Simulation summary

We ran r2SCAN+rVV10 on 1L arsenene on a Mo(100) electrode (remark: the sheet didn't stay whole) and found that its unrelaxed work of separation is 5.253 J/m², its spacing is 1.666 Å, its work function of the contact is 3.913 eV and its change of vacuum level on adding the sheet is 0.279 eV.